## monoclinic HfO2 (P21/c), Ca on Hf's site next to N on O's site, charge +1, spin 1, on the O site with 3 Hf at a mean 2.08 Å, about C1 symmetry, nucleus: Hf with 7 O at 2.03 to 2.36 Å, 3.13 Å from the atom with the most spin
r²SCAN on HSE06 geometries results
remark: the isotropic part lacks core polarization
isotropic hyperfine coupling constant of ¹⁷⁷Hf: 12.9 MHz
¹⁷⁷Hf dipolar HFC A_dip (A∥ = A_iso + 2A_dip): 1.66 MHz